DFT results

FeReAu2Ga4 [No. 25], m/n superlattice, m = 1, n = 1 by PBEsol+DMFT -> largest lasting moment of a d shell in the paramagnet 1.241 μB, largest instantaneous moment of a d shell 2.058 μB, mass enhancement of the quasiparticles 2.101
Zr2Mn2Zn6CuHg [No. 160], m/n superlattice, m = 2, n = 2 by PBEsol+DMFT -> largest lasting moment of a d shell in the paramagnet 2.437 μB, largest instantaneous moment of a d shell 2.956 μB
1T-vanadium ditelluride by PBEsol+DMFT -> largest lasting moment of a d shell in the paramagnet 1.092 μB, largest instantaneous moment of a d shell 2.158 μB, mass enhancement of the quasiparticles 2.056
Fe3CoPt2 [No. 10] by PBEsol+DMFT -> largest lasting moment of a d shell in the paramagnet 2.424 μB, largest instantaneous moment of a d shell 2.709 μB
ZrTiS2 [No. 51], m/n superlattice, m = 1, n = 1 by PBEsol+DMFT -> largest lasting moment of a d shell in the paramagnet 0.218 μB, largest instantaneous moment of a d shell 1.628 μB, mass enhancement of the quasiparticles 1.187
TiTaCo [Fmmm] by PBEsol+DMFT -> largest lasting moment of a d shell in the paramagnet 0.167 μB, largest instantaneous moment of a d shell 1.621 μB, mass enhancement of the quasiparticles 1.182
HfTiGe2O8 [No. 82], m/n superlattice, m = 1, n = 1 by PBEsol+DMFT -> largest lasting moment of a d shell in the paramagnet 0.047 μB, largest instantaneous moment of a d shell 1.149 μB
TiAuGeSi [No. 129] by PBEsol+DMFT -> largest lasting moment of a d shell in the paramagnet 0.129 μB, largest instantaneous moment of a d shell 1.646 μB, mass enhancement of the quasiparticles 1.122